Mg3La3Cu2AuZn3 in #44 by AM05 (remark: doubtful: it includes the strain energy of another functional's geometry) -> formation energy referenced to the F-43m phases of MgLaCuZn and MgLaAuZn 1.467 meV/atom